Computed values

Calculations on Hf2ZrNi(110) surface (P4/mmm, tetragonal) (6.7 Å slab) with r2SCAN+rVV10 yield a specific surface energy of 2.01 J/m^2.

With PET-OMAD-S (machine-learned potential), we obtain for Ba4PtP(001) surface (C2/c, monoclinic) (6.3 Å slab) a specific surface energy of 0.21 J/m^2.

Calculations on Hg3SeTe2(100) surface (I-4m2, tetragonal) (6.8 Å slab) with rSCAN (remark: doubtful: it includes the strain energy of another functional's geometry) yield a specific surface energy of 0.17 J/m^2.

Calculations on Ba6O5F(010) surface (C2/m, monoclinic) (5.8 Å slab) with GGA-PBEsol yield a specific surface energy of 1.13 J/m^2.

Calculations on In2Ga2BAs5(100) surface (I-4m2, tetragonal) (5.9 Å slab) with HISS (remark: doubtful: it includes the strain energy of another functional's geometry) yield a specific surface energy of 0.71 J/m^2.

With r²SCAN, we obtain for ZrBi(001) surface (P2_13, cubic) (8.6 Å slab) a specific surface energy of 0.92 J/m^2.

Calculations on KZnP(11-20) surface (P-6m2, hexagonal) (8.1 Å slab) with r²SCAN yield a specific surface energy of 0.58 J/m^2.

Calculations on AgCu2(0001) surface (P3_112, trigonal) (13.0 Å slab) with r2SCAN+SOC (remark: doubtful: it includes the strain energy of another functional's geometry) yield a specific surface energy of 1.19 J/m^2.

With WC, we obtain for OsAl2(001) surface (I4/mmm, tetragonal) (16.6 Å slab) (remark: doubtful: it includes the strain energy of another functional's geometry) a specific surface energy of 2.09 J/m^2.

Calculations on the (100) surface of Mn2Fe (C2/m) (4.3 Å film) with HISS (remark: doubtful: it includes the strain energy of another functional's geometry) yield a specific surface energy of 3.19 J/m^2.

With HSE, we obtain for In2Ga2PSb3(11-20) surface (R-3m, rhombohedral) (7.9 Å slab) (remark: doubtful: it includes the strain energy of another functional's geometry) a specific surface energy of 0.28 J/m^2.

Calculations on the (100) surface of Au3In4Sn2 (I-4m2) (9.3 Å film) with vdW-DF (remark: doubtful: it includes the strain energy of another functional's geometry) yield a specific surface energy of 0.40 J/m^2.